First-principles data

## reactant complex of the gas-phase abstraction Ir(MeCp)(chd) + H → Ir(cyclo[CH2CHCHCHCHCH])(MeCp) + H2, doublet; chd: 1,3-cyclohexadiene
PW6B95-D3(BJ)//ωB97X-D3(BJ) results
remark: not checked against measurements
enthalpy relative to the separated reactants at 298 K: -104.4 kJ mol⁻¹

## pyridine adsorbed on hydroxylated rutile SnO2(110), with 4.7 terminal OH and 4.7 bridging OH per nm², coverage 0.78 per nm², intact
RPBE-D3//r²SCAN+rVV10 results
remark: not checked against measurements; depends on the slab's thickness
adsorbate binding energy Eb (more negative = stronger binding): -0.66 eV

## gas-phase dissociation ZnCpCl⁻ (rearranged) → ZnCp + Cl⁻
ωB97M-V//ωB97X-D3(BJ) results
remark: not checked against measurements
D(0 K): 1.42 eV

## reaction Ti(N(CH3)2)2Cl2* → Ti(N(CH3)2)Cl2* + N(CH3)2* on Al-terminated Al3Ti(110)
rev-vdW-DF2 results
remark: this method puts whole depositions too far uphill
surface reaction energy ΔE, each adsorbate in its own cell: -0.13 eV